DFT results

monoclinic Bi₂BaO₄ (C2/m, No. 12)
functional: phonons at Γ and the response to a field (r2SCAN)
static permittivity, as AMSET was given it: 14.8
polar phonon's effective energy: 43 meV

stannite InZn₂CuSe₄
functional: phonons at Γ and the response to a field (r2SCAN)
static permittivity, as AMSET was given it: 11.1
polar phonon's effective energy: 27 meV

trigonal AlGeTe₃ (P3̄1m, No. 162)
functional: phonons at Γ and the response to a field (r2SCAN+rVV10)
static permittivity, as AMSET was given it: 14.1
polar phonon's effective energy: 30 meV

trigonal SnZrSe₄ (P3̄m1, No. 164), temperature: 900, bands: hse06, carriers: electrons, doping: 19
functional: phonons at Γ and the response to a field (r2SCAN)
static permittivity, as AMSET was given it: 26.9
polar phonon's effective energy: 27 meV

YWB4 (Pbam)
functional: phonons at Γ and the response to a field (r2SCAN)
static permittivity, as AMSET was given it: 35.0
polar phonon's effective energy: 28 meV

tetragonal SnGa₄Sb₂Te (I4̄, No. 82), temperature: 600, bands: hse06, carriers: electrons, doping: 19
functional: phonons at Γ and the response to a field (r2SCAN+rVV10)
static permittivity, as AMSET was given it: 17.6
polar phonon's effective energy: 22 meV

trigonal PdSrTeO₆ (P312, No. 149)
functional: phonons at Γ and the response to a field (r2SCAN+rVV10)
static permittivity, as AMSET was given it: 9.4
polar phonon's effective energy: 43 meV

Bi3InTe6 (R3m)
functional: phonons at Γ and the response to a field (r2SCAN+rVV10)
static permittivity, as AMSET was given it: 75.7
polar phonon's effective energy: 14 meV